DFT results

Compound & Space group & Theory & Result \\
\hline
YSc3P4 & Cmmm, #65 & r2SCAN meta-GGA & Y 4d PDOS per atom integrated over occupied states 2.1; Sc 3d PDOS per atom integrated over occupied states 1.7; P 3p PDOS per atom integrated over occupied states 4.1; barycentre of the filled part of the P 3p band referenced to the Fermi energy -2.46 eV \\
CaIn2P2 & P63/mmc, #194 & r2SCAN+SOC & hole-band spin splitting 0.00 meV; valence-band spin-splitting coefficient α 0.00 eV Å; CB spin splitting 0.00 meV; conduction-band spin-splitting constant α 0.00 eV Å \\
holmium dodecaboride (HoB12) & Fm-3m, #225 & r2SCAN meta-GGA & real relative permittivity (n² − k²) at 633 nm 8.1; dielectric loss factor ε″ at 633 nm wavelength 5.2 \\
La2Ag2Au & Amm2, #38 & r2SCAN meta-GGA & unscreened plasma energy of the conduction electrons 3.69 eV; smallest principal value of unscreened ħω_p 3.55 eV; lowest-energy plasmon 10.66 eV; −ε_1/ε_2 at 633 nm 0.81; solar-weighted absorptance of an optically thick sample 37 %; visible transmittance T_vis at a film thickness of 10 nm 43 % \\
PtAuZn6 & C2/m & r2SCAN meta-GGA & V/N 14.8 Å3/atom \\
K4Mn3Cl10 & I4/mmm, #139 & r2SCAN+U+rVV10 & electron mass m* in the basal (ab) plane 1.2 m_0 \\
CrPaGe2O8 & I-4m2, #119 & r2SCAN+U & Ge 4s PDOS per atom integrated over occupied states 0.6; occupied Ge 4s band center relative to the valence band maximum -7.15 eV; Ge 4p PDOS per atom integrated over occupied states 0.9; occupied Ge 4p band center relative to the valence band maximum -4.10 eV; O 2p PDOS per atom integrated over occupied states 4.9; occupied O 2p band center relative to the valence band maximum -2.46 eV \\
Hg7O3Cl2 & Pbcm & r2SCAN meta-GGA & m_e*[010] 0.29 m_0; m_e*[100] 0.53 m_0; electron effective mass along c 0.89 m_0 \\